First-principles data

When interstitial O at the Σ9 (221)[1-10] symmetric tilt grain boundary in CsCl-type RuAl (1.25 solute atoms per nm²) is calculated with r²SCAN (remark: not checked against measurements), the segregation energy from the same sort of site in bulk RuAl (negative if bound) (most stable site) is -1.29 eV.